Calculated properties

- beta-NiB₄O₇, Al replacing B (site 2 of 2), sublattice concentration 1/16: PBEsol total magnetization of the cell 8 μB, largest atomic spin magnetic moment 1.600 μB
- Si₂CSn in Fmm2, orthorhombic, (100) surface plane, slab thickness = 16.5 Å: r2SCAN surface energy σ 1.03 J/m2
- TaWGe₂Si₂ in P4/mmm, tetragonal, (110) surface plane, slab thickness = 9.3 Å: PBEsol near-Fermi-level density of states (DOS, window half-width ≈ 0.2 eV) 0.660 states/eV per atom
- Pd₃Se₄ in P1̄, triclinic, I replacing Se (5-fold site), sublattice concentration 1/20: PBEsol lattice parameter along the a axis 3.870 angstrom, cell length b 6.361 angstrom, lattice constant c 6.572 angstrom, average bond length at the dopant site (5 nearest neighbors) 2.759 angstrom, relative change in volume per atom 1.676 %
- Ni₂GaSi in P4/mmm, tetragonal: MACE-MPA-0 (machine-learned potential) cell volume per atom 11.8 Å3/atom
- TiTaRu2 in Cmmm, Ni substituting for Ru (site 1 of 2), 1 in 12: r2SCAN lattice parameter along the a axis 6.222 angstrom, cell length b 18.65 angstrom, lattice constant c 3.095 angstrom, average bond length at the dopant site (14 nearest neighbors) 2.867 angstrom, relative change in volume per atom -0.576 %
- Ba₂Mg₃Pt₂ in C2/m, monoclinic: PBEsol cell volume per atom 25.5 Å3/atom
- BaPt₄Si₄ in I4/m, tetragonal, (001) surface plane, slab thickness = 9.2 Å: MS0 (remark: doubtful: it includes the strain energy of another functional's geometry) surface energy σ 1.16 J/m2
- KB₆ in Pm3̄m, cubic, Se replacing B, sublattice concentration 1/24: MS2 near-Fermi-level density of states (DOS, window half-width ≈ 0.4 eV) 0.112 states/eV per atom
- Sn₂HgSeTe₂ in C2, monoclinic: HSE06 near-Fermi-level density of states (DOS, window half-width ≈ 0.4 eV) 0.321 states/eV per atom
- ThTa2O7 in C2/m, N substituting for O (site 1 of 7), 1 in 28: PBEsol total magnetization of the cell 1 μB, largest atomic spin magnetic moment 0.558 μB
- Zr4GeC2As in P-6m2, (11-20) surface, 8.4 Å film: r2SCAN surface energy σ 1.95 J/m2
- ordered Sn₀.₃₇₅Ge₀.₆₂₅Se₀.₁₂₅Te₀.₈₇₅ in P1, triclinic, Sb replacing Te (site 2 of 7), sublattice concentration 1/14: LDA calculated highest occupied to lowest unoccupied eigenvalue gap 0.000 eV
- YNiIn in P31m, trigonal, Hf replacing Y, sublattice concentration 1/9: PET-MAD-S 1.6 (machine-learned potential) substitution energy 0.48 eV
- Au₂Cu₃Al₂ in C2/m, monoclinic, (001) surface plane, slab thickness = 18.9 Å: PBEsol calculated Eg 0.00 eV
- B19 MoRh in Pmma: optB88-vdW (remark: doubtful: it includes the strain energy of another functional's geometry) formation energy from the elements -0.19 eV/atom